Simulation summary

According to HSE06+D3(BJ), a sheet of TaPtSe3Te (#8) (4-layer-thick film) (remark: doubtful) has a WF of 4.3 eV.
According to DFT-PBEsol, a (100) slab of TiMoCu (#129) (7.8 Å thick) has a WF of 3.8 eV.
According to DFT-HSE06, a (100) slab of Sr2MgIn2 (#127) (15.8 Å thick) has a WF of 2.6 eV.
According to DFT-r2SCAN, a (100) slab of MoPt4 (#87) (12.4 Å thick) has a WF of 5.3 eV.
At the DFT-HSE06 level, a (001) slab of Zr8CN2 (#12) (9.7 Å thick) shows a WF of 4.2 eV.
At the DFT-r2SCAN level, the (11-20) surface of HfZrB4 (P6/mmm) (7.9 Å film) shows a WF of 4.1 eV.
At the DFT-r2SCAN level, the (101) surface of ScMn2Ga4 (I4/mmm) (4.0 Å film) shows a WF of 4.6 eV.
At the BEEF-vdW level, a (10-10) slab of PtNi3 (#166) (4.5 Å thick) shows a WF of 5.2 eV.
According to DFT (LDA), a (010) slab of Sc6Se2S3 (#12) (16.4 Å thick) has a WF of 3.6 eV.
According to DFT-r2SCAN, a (110) slab of MnRu5Al4 (#123) (4.2 Å thick) (remark: doubtful) has a WF of 4.6 eV.
At the HSE12s level, a (11-20) slab of GdGa2 (#191) (4.2 Å thick) shows a WF of 4.0 eV.
According to DFT-r2SCAN, a (11-20) slab of BaPd2Ga (#166) (13.1 Å thick) has a WF of 3.1 eV.
According to r2SCAN+rVV10, a (11-20) slab of ordered LaTe0.75S0.25 (#166) (10.9 Å thick) has a WF of 2.7 eV.
According to DFT-HSE06, a (10-10) slab of Y6MnAs2 (#189) (13.5 Å thick) (remark: doubtful) has a WF of 3.0 eV.
At the SCAN+rVV10 level, a (110) slab of Zr2MoAu (#123) (9.6 Å thick) shows a WF of 4.3 eV.
At the DFT-r2SCAN level, a (110) slab of Cs2Pt2NiSe4 (#69) (11.3 Å thick) shows a WF of 3.9 eV.